Simulation summary

According to r2SCAN, elpasolite K₂NaAlH₆ has a modulus of rigidity (G) of 25 GPa and a Young's modulus (Y) of 58 GPa.

At the HSE06 level, YbSc2S4 (Pnma) shows a calculated minimum direct band gap of 0.89 eV, a mass density of 4.46 g cm⁻³ and a signed distance to the hull of all other phases (positive above) of 6 meV/atom.

According to r2SCAN+rVV10, LuBiSnO₆ (P2/c) has a mass density of 8.95 g cm⁻³ and a cohesive energy of 5.23 eV per atom.

According to r2SCAN+U+rVV10, NiO (P6₃/mmc) has a calculated E_gap of 3.3 eV. As measured, NiO (rock-salt) has a band gap of 4.0 eV (approximate).

According to r2SCAN, Hf₂Mo₂N (P4/mmm) has a mass density of 12.12 g cm⁻³, a signed distance to the hull of all other phases (positive above) of 74 meV/atom, a cohesive energy of 6.55 eV per atom and a D(E_F) of 0.40 per eV per atom.

According to r2SCAN, PrZn₃MnN₄ (C2/m) has an E_form of -0.5 eV per atom.

At the r2SCAN level, Cu₂Zr₂O₅ (P1̄) shows a volume of 13 Å³ per atom.

According to r2SCAN, In₇Si₂ (Cmce) has a volume of 25 Å³ per atom.

According to r2SCAN, Zn2WO5 (P21212) has an E_form of -1.9 eV per atom.

At the r2SCAN+rVV10 level, Cs₇KTl₄Mn₄Br₁₂Cl₁₂ (Cm) shows an E_form of -1.6 eV per atom.

According to r2SCAN, CoAgSnGe₂ (Pmmn) (without spin polarization) has an E_form of 0.0 eV per atom.

According to r2SCAN, PdB (Fm3̄m) has a mass density of 8.69 g cm⁻³, a cohesive energy of 4.72 eV per atom and a D(E_F) of 0.37 per eV per atom.